{"compound": "S diffusion along the Σ9 (221)[1-10] symmetric tilt grain boundary in fcc Ag", "method": "PBEsol", "remark": "the same calculation in r2SCAN missed its lab check", "migration energy of the S–vacancy pair on Ag sites along [1-10] [eV]": 0.32, "migration energy of the S–vacancy pair on Ag sites along [11-4] [eV]": 0.69, "Em of the S interstitial/interstitialcy along [1-10] [eV]": 0.42}